1. GaN, pair made of a magnesium-on-gallium substitution and a calcium-on-gallium substitution, charge 0, spin 1, about C1 symmetry, nucleus: Ga with 4 N at 1.92 to 1.96 Å, 4.02 Å from the atom with the most spin: r²SCAN on HSE06 geometries e²qQ/h for ⁶⁹Ga 15.8 MHz, integrated spin magnetization in the atom's Voronoi volume -0.007 electrons